First-principles data

When CsGaPH in P3m1, trigonal is calculated with GGA-PBEsol, the E_form is -0.37 eV atom⁻¹. When ScHfZnSn in P4mm, tetragonal is calculated with GGA-PBEsol, the E_form is -0.33 eV atom⁻¹. When Sr₄PbSe₅ in I4/m, tetragonal is calculated with mBEEF, the E_form is -1.94 eV atom⁻¹. When KNaCdSnS₄ in I4̄, tetragonal is calculated with WC (remark: doubtful: it includes the strain energy of another functional's geometry), the E_form is -0.84 eV atom⁻¹. We ran optPBE-vdW on TiRuNiZn in Pmmm and found that its E_form is -0.44 eV atom⁻¹. When NaBeP in P6̄m2, hexagonal is calculated with GGA-PBEsol, the E_form is -0.43 eV atom⁻¹. We ran BLYP on MgFeO2 in P4/mmm and found that its E_form is -1.93 eV atom⁻¹. We ran r²SCAN+D3(BJ)-ATM on Ba₃P₂S₈ (barium tetrathiophosphate) in R3̄m, rhombohedral and found that its E_form is -1.54 eV atom⁻¹. When In₃GaSe₄ in R3m, rhombohedral is calculated with SG4 (remark: doubtful: it includes the strain energy of another functional's geometry), the E_form is -0.45 eV atom⁻¹. We ran PET-OMat-S (machine-learned potential) on FeS (ferrous sulfide) in P6₃/mmc, hexagonal and found that its E_form is -0.25 eV atom⁻¹. When FeS (α, P-62c) is measured, the formation enthalpy is -96.2 kJ/mol (298 K). When CaSnTe₂ in P4/mmm, tetragonal is calculated with DFT-LDA, the E_form is -0.98 eV atom⁻¹. We ran SCAN+rVV10 on Ni₄AlAs₃ in P6̄m2, hexagonal (remark: doubtful: it includes the strain energy of another functional's geometry) and found that its E_form is -0.39 eV atom⁻¹. We ran DFT-LDA on PbSiCSn in R3m and found that its E_form is 0.69 eV atom⁻¹. We ran mBEEF on Ba₂SrAu₃O₆ in C2/m, monoclinic and found that its E_form is -1.64 eV atom⁻¹. When ScZrSnC in P6̄m2, hexagonal is calculated with r²SCAN, the E_form is -0.88 eV atom⁻¹. When Ba₂CaAl in P4mm, tetragonal is calculated with HSE, the E_form is -0.03 eV atom⁻¹. When LaZrTaO₆ in P4₂nm, tetragonal is calculated with SevenNet-l3i5 (machine-learned potential), the E_form is -3.18 eV atom⁻¹. When Sr₂CdB₂O₆ in C2/m, monoclinic is calculated with HSE, the E_form is -2.56 eV atom⁻¹. We ran PET-MAD-S 1.6 (machine-learned potential) on Pd5In in R32 and found that its E_form is -0.32 eV atom⁻¹. When Ga₃AlN₂P₂ in Cmm2, orthorhombic is calculated with revTPSS (remark: doubtful: it includes the strain energy of another functional's geometry), the E_form is -0.34 eV atom⁻¹. When MgHgZn₂Te₄ in P4̄m2, tetragonal is calculated with PET-OMAD-S+D3(BJ) (machine-learned potential), the E_form is -0.34 eV atom⁻¹. When ZrNbGe₂Sb₂ in P4mm, tetragonal is calculated with r²SCAN+SOC, the E_form is -0.51 eV atom⁻¹. We ran PET-OMat-S (machine-learned potential) on NbTi₂C₂N in Amm2, orthorhombic and found that its E_form is -0.55 eV atom⁻¹. When ZnTlAlSeTe₃ in P1, triclinic is calculated with HSE, the E_form is -0.50 eV atom⁻¹.